Compound	Space group	Case	Functional	Result
Sn3Si5	P3m1	Al on the Sn site (next to 3 Si and 1 Sn), dopant: Al, 8.33%	LDA	density of states within about 0.4 eV of the Fermi level 0.162 states/eV per atom
Hf2Ni2GaBi	Fdd2	As substituting for Bi, 1 in 4	HSE06	computed widest gap near the Fermi level 0.523 eV; computed gap between filled and empty levels 0.523 eV
Pd2PtY3Mg3 (10-10) surface	P-62m	slab thickness = 12.6 Å	PBEsol	surface energy 1.3 J/m2
AlGaInScO6	R3	-	r2SCAN	bulk modulus 149 GPa
Sn2SiN4	Imma	-	r2SCAN	formation energy -0.2 eV/atom
Ag8Y (110) surface	I4/mmm	slab thickness = 18.6 Å	HISS	computed band gap 0.0 eV
Ti4RuAg	P4/mmm	(110) surface, 4.2 Å film	PBEsol	density of states within about 0.2 eV of the Fermi level 1.498 states/eV per atom
AlIn5As4Sb2	P1	Bi on the Sb site (next to 1 Al and 3 In), 1 in every 4 substituted	HSE06	computed gap between filled and empty levels 0.070 eV